Calculated properties

RPBE gives wurtzite BP in P6₃mc (uniaxially strained by +3% along [0001]) an E_strained − E_unstrained of 13.49 meV/atom and an axial stress under uniaxial loading (tensile positive) of 11.79 GPa.
DFT-LDA predicts that Li in Fm-3m (+3.6% biaxial strain in the (110) plane) (remark: doubtful) has an E_strained − E_unstrained of 3.430 meV/atom.
DFT-LDA predicts that yttrium aluminum nitride (YAlN₂) in P3m1 ((0001) plane strained biaxially by +2%) has an E_strained − E_unstrained of 5.218 meV/atom and an avg. in-plane stress (+ = tension) of 3.032 GPa.
EAM (force field) gives D03 Cu₃Al ((001) plane strained biaxially by +1.6%) an E_strained − E_unstrained of 6.090 meV/atom and an avg. in-plane stress (+ = tension) of 5.369 GPa.
MACE-MPA-0 (machine-learned potential) gives lithium zirconium nitride (Li₂ZrN₂) in P3̄m1 ((0001) plane strained biaxially by -0.8%) an E_strained − E_unstrained of 1.555 meV/atom and an avg. in-plane stress (+ = tension) of -3.022 GPa.
r2SCAN+D3(BJ) gives zinc-blende AlP in F4̄3m ((110) plane strained biaxially by +0.8%) an E_strained − E_unstrained of 1.507 meV/atom and an avg. in-plane stress (+ = tension) of 1.525 GPa.
RPBE predicts that ScAlN2 in P4/nmm (+1.6% biaxial strain in the (001) plane) has an E_strained − E_unstrained of 5.153 meV/atom and an avg. in-plane stress (+ = tension) of 4.977 GPa.
GGA-PBEsol predicts that Al₂AsSb in P4̄m2 (under biaxial strain of +2% in the (001) plane, other dimensions fixed) has an E_strained − E_unstrained of 8.537 meV/atom and an avg. in-plane stress (+ = tension) of 2.543 GPa.
PW91+SOC gives tetragonal PbTiO₃ in P4mm ((001) plane strained biaxially by +2.4%) (remark: doubtful: it relaxed to a cell whose proportions differ from the given one's by over 8%) an E_strained − E_unstrained of 7.178 meV/atom and an avg. in-plane stress (+ = tension) of 3.114 GPa.
PET-OMAD-S (machine-learned potential) predicts that δ-AuSn in P63/mmc (+1% biaxial strain in the (11-20) plane) has an E_strained − E_unstrained of 1.431 meV/atom and an avg. in-plane stress (+ = tension) of 1.003 GPa.
PET-OMat-S (machine-learned potential) predicts that w-BN in P6₃mc ((101̄0) plane strained biaxially by +1%) has an E_strained − E_unstrained of 3.539 meV/atom and an avg. in-plane stress (+ = tension) of 9.295 GPa.
SevenNet-l3i5 (machine-learned potential) gives the Os-Al compound OsAl₂ in I4/mmm ((110) plane strained biaxially by +0.5%) an E_strained − E_unstrained of 0.641 meV/atom and an avg. in-plane stress (+ = tension) of 1.442 GPa.
PBE+rVV10L predicts that Ca₃BN₃ in P4/mmm ((001) plane strained biaxially by -3.6%) has an E_strained − E_unstrained of 23.57 meV/atom and an avg. in-plane stress (+ = tension) of -7.535 GPa.
r²SCAN predicts that rock-salt NaBr (uniaxially strained by +2% along [001]) has an E_strained − E_unstrained of 1.312 meV/atom and an axial stress under uniaxial loading (tensile positive) of 0.883 GPa.
PBE+D3(BJ) gives zinc-blende AlAs ((001) plane strained biaxially by -0.75%) an E_strained − E_unstrained of 0.899 meV/atom and an avg. in-plane stress (+ = tension) of -0.835 GPa.
SevenNet-l3i5+D3(BJ) (machine-learned potential) predicts that cubic InP in F4̄3m (uniaxially strained by -2.4% along [111]) has an E_strained − E_unstrained of 4.553 meV/atom and an axial stress under uniaxial loading (tensile positive) of -2.285 GPa.